Calculated properties

We ran TM on orthorhombic ordered Mo₀.₅W₀.₅Ge₂ (Cmmm, orthorhombic) (at 8 GPa) and found that its D(E) averaged from about 0.2 eV below to about 0.2 eV above EF is 0.190 states/eV per atom.

We ran MGGAC on orthorhombic ordered LaGe₀.₂₅Si₀.₇₅ (Pmm2, orthorhombic) (+1.5% biaxial strain in the (001) plane) and found that its D(E) averaged from about 0.2 eV below to about 0.2 eV above EF is 0.816 states/eV per atom.

When hexagonal VPd₃ (P6₃/mmc, hexagonal) (+1.5% biaxial strain in the (0001) plane, other dimensions held) is calculated with PBEsol, the D(E) averaged from about 0.2 eV below to about 0.2 eV above EF is 0.852 states/eV per atom, the spin polarisation near the Fermi level is 64.26 %, the highest spin moment of any atom is 0.994 μ_B, the spin-orbit-induced magnetic anisotropy energy (positive for an easy axis) is -0.112 meV atom⁻¹, the magnetocrystalline anisotropy energy density (positive for an easy axis) is -1.233 MJ/m³ and the μ_orb of the most magnetic element is -0.002 μ_B.

When tetragonal HgSnSeTe (P4/mmm, tetragonal) is calculated with HSE06, the D(E) averaged from about 0.2 eV below to about 0.2 eV above EF is 0.299 states/eV per atom and the mean Fermi velocity ⟨vF⟩ is 7.037 10⁵ m/s.

We ran rev-vdW-DF2 on A15 V3Si (Pm-3n) and found that its D(E) averaged from about 0.2 eV below to about 0.2 eV above EF is 1.564 states/eV per atom.

When orthorhombic PtCo₃B₂ (Fmm2, orthorhombic) is calculated with PBEsol, the D(E) averaged from about 0.2 eV below to about 0.2 eV above EF is 1.121 states/eV per atom, the spin polarisation near the Fermi level is -54.11 % and the highest spin moment of any atom is 0.926 μ_B.

We ran AM05 on hexagonal Hf₂CrN (P6₃/mmc, hexagonal) (remark: not the ground state) and found that its D(E) averaged from about 0.2 eV below to about 0.2 eV above EF is 0.676 states/eV per atom, its spin polarisation near the Fermi level is 10.88 % and its highest spin moment of any atom is 2.406 μ_B.

When Ir7Sn (Fm-3m) is calculated with OFR2, the D(E) averaged from about 0.2 eV below to about 0.2 eV above EF is 0.796 states/eV per atom.